DFT results

* MoBr3 adspecies on the Si termination of tetragonal MoSi2(112): rev-vdW-DF2 shortest interfacial Mo–Si bond, adsorbate Mo to surface Si 2.46 angstrom, shortest Mo_ads–Mo_surf distance 3.18 angstrom, shortest interfacial Br–Si bond, adsorbate Br to surface Si 2.36 angstrom, longest Mo-Br bond length in the adsorbate 2.82 angstrom
* Cl substituting for one Mo atom at a depth of 2.4 Å in Si-terminated Mo3Si(110): RPBE on rescaled rev-vdW-DF2 geometries (remark: the same calculation in rev-vdW-DF2 missed its lab check on pure metals; metastable, as a structure with a displaced host atom lies over 1 eV lower) energy to replace one molybdenum atom with chlorine, referred to gaseous HCl less half a molecule of H2 and to solid molybdenum 5.05 eV, segregation energy ΔE_seg referenced to a like site 4.1 Å beneath the surface (negative values favour this site) 0.22 eV
* amorphous InGaZnO4 of low density (4.75 g/cm³), Zn atom (bonded to 4 O; 3.77 Å from the defect) at interstitial H (charge -1; as a hydroxyl; nearest metals Ga at 2.3 Å, Zn at 2.5 Å, Ga at 2.7 Å, Ga at 2.8 Å and Zn at 3.0 Å): LAK on r2SCAN geometries (remark: such values missed their lab check; a learned potential made the glass; it may ionize in a larger cell; metals trap two of the electrons, and in HSE06 such forms are almost never as stable as charge +1; includes a lasting rearrangement of the glass) ⁶⁷Zn quadrupolar coupling constant C_Q 38.7 MHz
* metal-insulator-metal stack of monoclinic (001) HfO2 with (111) TiN electrodes, model's 4 Hf atoms bonded to five O in the monoclinic HfO2(001) in a stack: PBEsol on r2SCAN geometries (remark: atoms' shifts narrowly missed their lab check; one small model of the interface; the shift's zero is unsure by a few tenths of an eV; the frozen core made Hf's shifts 21% too large in test molecules) mean initial-state Hf 4f binding energy relative to its average 3 to 5.5 Å from the metal electrode in (001)-oriented monoclinic HfO2 -0.70 eV, lowest initial-state Hf 4f XPS chemical shift, referenced to the average peak position in monoclinic HfO2(001) between 3 and 5.5 Å from the metal -0.77 eV, maximum initial-state (IS) Hf 4f core-level binding-energy shift, with zero at the mean line 3–5.5 Å into the monoclinic HfO2(001) from the metal -0.66 eV
* Ru(dmpd)2 adsorbed on Ru(0001) precovered with 3.8 NH per nm², 1.59 nm² cell, dmpd: 2,4-dimethylpentadienyl: optB88-vdW//rev-vdW-DF2 (remark: the same calculation in rev-vdW-DF2 missed its lab check on clean surfaces) adsorption energy E_ads (negative = bound) -0.45 eV, coverage-induced change in adsorption energy from the clean surface (positive if weaker) 0.65 eV
* H2 molecule at an interstitial site in amorphous InGaZnO with an In:Ga:Zn ratio of 1:2:1, mean over sites beside voids: DFT-HSE06 (remark: a learned potential made the glass; not checked against measurements) minimum activation energy for one-step splitting of H2 into one metal-bonded H and one OH group at charge 0 0.55 eV, minimum energy barrier for one H2 hop to another site at charge 0 0.95 eV
* bare Ir(111), surface Ir atom (bonded to 9 Ir, and to 2 C of the adsorbate; 0.2 Å above the adsorbate-free surface's top heavy atom) beside intact adsorbed acetylacetone (enol), coverage 0.98 per nm²: PBEsol ΔSCF on r2SCAN+rVV10 geometries (remark: its lab check passed, but had no case like this) iridium 4f7/2 electron binding energy below the Fermi level after calibration against a single experimental peak 60.66 eV, Ir 4f7/2 core-level shift with respect to the substrate line -0.15 eV
* tetragonal (P42/nmc) Hf0.5Zr0.5O2 with Mg on 3.12% of the cation sites and compensating vacancies on 1.56% of the O sites, clamped to the polar phase's (111) plane at -2% biaxial strain, in its own lowest orientation, one quasi-random Zr16Hf15MgO63 cell: r2SCAN+rVV10 (remark: the tetragonal cell is distorted, and is tetragonal only on average) Z*(Mg), mean 2.26 e, Z*(Hf), mean 5.19 e, Z*(Zr), mean 5.32 e, Z*(O), mean -2.62 e
* Al-doped orthorhombic Pbcn HfO2 with 6.25% of cation sites doped and charge-compensating O vacancies on 1.56% of O sites, stress-free, one quasi-random Hf30Al2O63 cell: DFT-r2SCAN (remark: not checked against measurements) energy relative to the polar orthorhombic Pca2_1 phase 14.4 meV per formula unit
* SiBr2(CH3)2* dissociation into SiBr2CH3* and CH3* on Mo(110): rev-vdW-DF2 (remark: not checked against measurements) reaction energy for separately adsorbed reactants and products -0.21 eV
* amorphous In-Ga-Zn oxide (In:Ga:Zn = 5:1:6), In atom (bonded to 5 O; 2.82 Å from the defect) at interstitial H (charge -1; as H on metal; nearest metals Zn at 1.7 Å, In at 2.0 Å, In at 2.8 Å, In at 3.0 Å and Zn at 3.1 Å): HSE06 on r2SCAN geometries (remark: such values missed their lab check, which had only other elements; a learned potential made the glass; usually not the lowest form at this charge) C_Q (e²qQ/h) of ¹¹⁵In -159 MHz
* amorphous Ta2O5 with 4.7 OH/nm², reaction O-H* + Ru(tmm)(CO)3 → O-Ru(CO)3(tmm·H)* (Ru(tmm)(CO)3 = tricarbonyl(trimethylenemethane)ruthenium) at a full inhibitor layer of (dimethylamino)trimethylsilane (bound by SiMe3(NMe2) + H* → SiC3H9* + C2H7N; 3.9 per nm²), less one molecule per cell,, 1.27 nm² cell: r2SCAN+rVV10 (remark: one patch of a glass that a learned potential made; the slab has a lower form) Bader charge of the reacting O atom at the transition state -1.14 e, Bader charge of the reacting H atom at the transition state 0.24 e, Bader charge of the reacting Ru atom at the transition state 0.97 e, Bader charge of the reacting C atom at the transition state -0.19 e
* AlMe2Cl adsorbed on α-cristobalite SiO2(101) with 4.9 OCH3 per nm², coverage 0.61 per nm², intact: rev-vdW-DF2//r2SCAN+rVV10 (remark: not checked against measurements; distant slab atoms move, so it may depend on the cell's size; at best metastable, as a reacted form is lower in r2SCAN+rVV10) E(adsorbate/surface) − E(surface) − ½E([AlMe2Cl]2) -0.36 eV
* surface reaction Ta(CH3)2(NH2)Cl2(a) → Ta(CH3)2(NH)Cl2(a) + H(a) on the N termination of ε-TaN(10-11): harmonic transition-state theory on rev-vdW-DF2 (remark: this method missed its lab check on barriers; a reactant or product has no intact minimum) log10 of the forward rate constant in s⁻¹ at 200 °C 3.9, log10 of the forward rate constant in s⁻¹ at 300 °C 5.7, log10 of the forward rate constant in s⁻¹ at 400 °C 7.0
* amorphous In-Zn oxide (In:Zn = 1:2), Zn atom (bonded to 4 O; 3.77 Å from the defect) at an O vacancy holding one H (charge -1; as H on metal; the missing O was bonded to 1 In and 2 Zn; nearest metals Zn at 1.8 Å, Zn at 2.0 Å, In at 2.2 Å, In at 3.2 Å and Zn at 3.3 Å): HSE06 on r2SCAN geometries (remark: such values missed their lab check; a learned potential made the glass; it may ionize in a larger cell; metals trap two of the electrons, and in HSE06 such forms are almost never as stable as charge +1) ⁶⁷Zn quadrupolar coupling constant C_Q 18.4 MHz
* Hf0.5Zr0.5O2:Sr (Pca2₁, 3.12% cation-site substitution, 1.56% of O sites vacant for charge balance), (111) film at +3% biaxial strain, one quasi-random Zr16Hf15SrO63 cell, single domain, axis 1 the long one and 3 along the polarization as counted from fluorite: DFT-PBEsol (remark: not checked against measurements; functionals disagree widely) d33,f (clamped film, out-of-plane) 3.68 pm/V
* F atom elimination from ZrF2(OH)2 upon gas-phase electron capture to leave the ZrF(OH)2⁻ anion: B2GP-PLYP-D3(BJ)//ωB97X-D3(BJ) (remark: not checked against measurements) thermodynamic threshold (T = 0 K) 6.19 eV
* clean (110) surface of NiAl, Cl atom (bonded to Al and Ni of the surface) of reacted SiMe2Cl2 (split into C2H6ClSi (on Al and Ni) and Cl (on Al and Ni)), coverage 1.08 per nm²: PBEsol ΔSCF on r2SCAN+rVV10 geometries (remark: not checked against measurements; other products may be lower) core-level Cl 2p3/2 binding-energy shift (relative to Cl bonded to Si in gaseous SiMe2Cl2, after adding the adsorbate-free surface's work function) -2.38 eV
* the gas-phase reaction TiF4(NCMe) → TiF4 + MeCN, NCMe: acetonitrile: PBE0-D3(BJ) d_reactant(Ti-N), leaving ligand 2.329 angstrom, total Wiberg-Mayer bond order to the leaving ligand 0.24, compliance-based force constant of the bond that breaks 52 N/m, total Bader charge of the departing ligand in the reactant complex 0.06 e, D_e to unrelaxed fragments 82 kJ/mol
* gaseous Nb(NMe2)4⁻, singlet, anion of: tetrakis(dimethylamido)niobium: B2GP-PLYP-D3(BJ)//ωB97X-D3(BJ) (remark: a ground state's spin is unsure; the ion is at best metastable) E_el(S = 1) − E_el(S = 0) 0.16 eV
* isolated Sr atom on defective free-standing ML 1H-TaS2 (one V_S, upper S sublayer): r2SCAN+rVV10 on rev-vdW-DF2 geometries (remark: this method missed its lab check; noisy, as this method makes the sheet falsely magnetic; a site away from the opening is lower) E_b at the lowest-energy site, relative to the free atom (positive = bound) 4.76 eV, energy of the most strongly bound site measured from the adatom state on the pristine sheet 0.24 eV
* gas-phase dissociative electron attachment e⁻ + SbH2(vinyl) → SbH(vinyl)⁻ + H: ωB97M-V//ωB97X-D3(BJ) (remark: not checked against measurements) thermodynamic threshold (T = 0 K) 1.43 eV
* single adatom of Mo on W(110) with one quarter of its top-layer sites taken by Pd: RPBE (remark: not checked against measurements; the added element's arrangement is assumed) minimum activation energy for surface diffusion by hopping 1.344 eV, energy barrier for the exchange mechanism with a surface atom 0.891 eV
* pristine Ru(0001) against hydroxylated m-ZrO2(-111) carrying 4.5 μ-OH per nm², initial uptake of tricarbonyl(trimethylenemethane)ruthenium after the inhibitor butanal (100 Pa; a full layer wherever it stays), precursor at 10 Pa: transition-state theory on optB88-vdW//r2SCAN+rVV10 (no better than guessing on published processes) (remark: r2SCAN+rVV10 missed its lab check on sticking probabilities; first steps on ideal surfaces, not a film's selectivity; the limits are for a further step that takes 1 s or no time; this approach missed its lab check on selectivity; uptake on Ru(0001) may be too high; uptake on ZrO2 is rough) lower limit of log10 of the uptake-rate ratio Ru(0001)/ZrO2 at 150 °C -3.5, lower limit of log10 of the uptake-rate ratio Ru(0001)/ZrO2 at 250 °C -2.9, lower limit of log10 of the uptake-rate ratio Ru(0001)/ZrO2 at 350 °C -2.4, upper bound on log10 of the uptake-rate ratio, Ru(0001) to ZrO2, at 150 °C 0.6, upper bound on log10 of the uptake-rate ratio, Ru(0001) to ZrO2, at 250 °C 2.8, upper bound on log10 of the uptake-rate ratio, Ru(0001) to ZrO2, at 350 °C 2.6